First-principles data

Crystal; System; Functional; Remark; Result
elementary step CH3CN* → CH2CN* + H* at the N/Ti-terminated (100) surface of TiN; -; r2SCAN+rVV10//rev-vdW-DF2; the same calculation in rev-vdW-DF2 missed its lab check; "activation energy from the adsorbed reactant 1.00 eV; transition-state energy referenced to the vapour-phase reactant 0.25 eV"
reaction Ru(C2H5)Cp(CO)2* → RuCp(CO)2* + C2H5* on Ru(0001) precovered with 10.1 H per nm²; 1.59 nm² cell; RPBE//rev-vdW-DF2; the search may have missed a lower arrangement of the layer; "activation energy from the adsorbed reactant 0.67 eV; transition-state energy referenced to the vapour-phase reactant 0.70 eV; ΔETS relative to the clean surface (gas-phase reference for both) 0.39 eV"
ring opening of adsorbed cyclo[BBB] to adsorbed BBB on Rh(111); -; optB88-vdW//rev-vdW-DF2; "the same calculation in rev-vdW-DF2 missed its lab check; the saddle has no imaginary mode on a rigid slab"; activation energy from the adsorbed reactant 0.00 eV
elementary step Al(CH3CH(CH2)CH3)2Cl* → Al(CH3CH(CH2)CH3)2* + Cl* over the Al–Ir-terminated (110) surface of IrAl; -; r2SCAN+rVV10//rev-vdW-DF2; "the same calculation in rev-vdW-DF2 missed its lab check; an adsorbate has partly split; the saddle has no imaginary mode on a rigid slab; the saddle is mainly another motion than the bond's breaking; the top lies below the separated reactants or products"; activation energy from the adsorbed reactant 0.12 eV
CN* → C* + N* on Al/Ni-terminated NiAl(110); -; optB88-vdW//rev-vdW-DF2; the same calculation in rev-vdW-DF2 missed its lab check; activation energy from the adsorbed reactant 1.87 eV
the reaction SiCl3OCH(CH3)2* → CH3CH(CH3)O* + SiCl3* on Si-terminated C49-TiSi2(021) (axes a < c < b); -; RPBE//rev-vdW-DF2; "a lower path, on which other bonds change too, may exist; the reactant is unbound in this method, so this means little"; activation energy from the adsorbed reactant 1.84 eV
dissociation of Si(CH3)(OC(CH3)(CHC(CH3)(O)))* into SiOC(CH3)(CHC(CH3)(O))* and CH3* on the Mo(110) surface; -; rev-vdW-DF2; this method missed its lab check; activation energy from the adsorbed reactant 1.20 eV
reaction Al(Me-amd)(CH3)2* → Al(Me-amd)(CH3)* + CH3* on Cu(111); Me-amd: N,N'-dimethylacetamidinate; optB88-vdW//rev-vdW-DF2; the same calculation in rev-vdW-DF2 missed its lab check; "activation energy from the adsorbed reactant 0.40 eV; transition-state energy referenced to the vapour-phase reactant -0.67 eV"
the reaction IrCl(CO)2* → Ir(CO)2* + Cl* on Si-terminated IrSi(011) (axes b < a < c); -; optB88-vdW//rev-vdW-DF2; the same calculation in rev-vdW-DF2 missed its lab check; activation energy from the adsorbed reactant 0.63 eV
C2H5* dissociation to CH3CH* + H* at the (111) surface of iridium; -; optB88-vdW//rev-vdW-DF2; the same calculation in rev-vdW-DF2 missed its lab check; activation energy from the adsorbed reactant 0.44 eV
CH3CH(CH3)O loss from AlH2(CH3CH(CH3)O)* to give AlH2* + CH3CH(CH3)O* on Al3Ti(110) (Al-terminated); -; rev-vdW-DF2; this method missed its lab check; "activation energy from the adsorbed reactant 0.45 eV; transition-state energy referenced to the vapour-phase reactant -1.94 eV"
AlHF* ⟶ AlH* + F* at the Al-terminated (110) facet of γ-phase TiAl; -; r2SCAN+rVV10//rev-vdW-DF2; "the same calculation in rev-vdW-DF2 missed its lab check; the slab's lower magnetic state isn't used"; activation energy from the adsorbed reactant 0.56 eV
elementary step CH3CH(CH3)CH3* → CH3C(CH3)CH3* + H* at the Hf/N-terminated (100) surface of HfN; -; rev-vdW-DF2; "this method missed its lab check; the program warned about an electronic state"; "activation energy from the adsorbed reactant 1.47 eV; transition-state energy referenced to the vapour-phase reactant 1.04 eV"
CH3CH2CH3(ads) → CH3CH2CH2(ads) + H(ads) on Si-terminated RhSi(011) (MnP type, axes b < a < c); -; RPBE//rev-vdW-DF2; the reactant is unbound in this method, so this means little; activation energy from the adsorbed reactant 1.35 eV
dissociation step SiCl2SiCl3(a) → SiCl3(a) + SiCl2(a) on the Si-terminated (10-11) slab of hexagonal MoSi2; -; RPBE//rev-vdW-DF2; -; activation energy from the adsorbed reactant 0.51 eV
surface reaction CHNC_ads → CH_ads + CN_ads over Ni(111); -; rev-vdW-DF2; this method missed its lab check; activation energy from the adsorbed reactant 0.40 eV
H transfer to the surface, AlH3(N(CH3)3)* → AlH2(N(CH3)3)* + H*, on Al/Rh-terminated RhAl(110); -; optB88-vdW//rev-vdW-DF2; "the same calculation in rev-vdW-DF2 missed its lab check; it probably has a faster way to split"; "activation energy from the adsorbed reactant 0.08 eV; transition-state energy referenced to the vapour-phase reactant -2.95 eV"
the reaction CH3OH* → CH3O* + H* on Al/Co-terminated CoAl(110); -; RPBE//rev-vdW-DF2; -; "activation energy from the adsorbed reactant 0.65 eV; transition-state energy referenced to the vapour-phase reactant 0.53 eV"
reaction CO* → C* + O* on Mo/N-terminated β-Mo2N(001); -; RPBE//rev-vdW-DF2; -; "activation energy from the adsorbed reactant 1.08 eV; transition-state energy referenced to the vapour-phase reactant -0.30 eV"
elementary step CH2C(CH2)N* + * → CH2CN* + CH2* on Si-terminated NiSi2(111); -; RPBE//rev-vdW-DF2; -; activation energy from the adsorbed reactant 1.90 eV
reaction AlCpCl* → Al(Cp)* + Cl* on Al-terminated RuAl(100); -; rev-vdW-DF2; "this method missed its lab check; the top lies below the separated reactants or products"; activation energy from the adsorbed reactant 0.29 eV
Al(CH3)2ClI* → Al(CH3)2Cl* + I* on Al-terminated θ-CuAl2(001) with 8.2 Cl/nm² preadsorbed; 1.46 nm² cell; rev-vdW-DF2; "this method missed its lab check on clean surfaces' barriers; the surface itself rearranges; the layer rearranges into a higher form than its reference, and a lower one may exist; only an estimate, as no saddle converged"; "activation energy from the adsorbed reactant 0.36 eV; reverse activation barrier from the separately adsorbed products 0.31 eV"
the reaction SiH* → H* + Si* on Co(0001); -; rev-vdW-DF2; "this method missed its lab check; the saddle is mainly another motion than the bond's breaking"; activation energy from the adsorbed reactant 0.51 eV
Ta(NH)F4* → TaNF4* + H* on the N-terminated ε-TaN(10-11) surface; -; r2SCAN+rVV10//rev-vdW-DF2; the same calculation in rev-vdW-DF2 missed its lab check; activation energy from the adsorbed reactant 0.99 eV